Simulation summary

[PET-MAD-S 1.6 (machine-learned potential)] TaVN2 (space group P-6m2), -2.4% equibiaxial strain in (10-10): atomic volume = 9 A^3/atom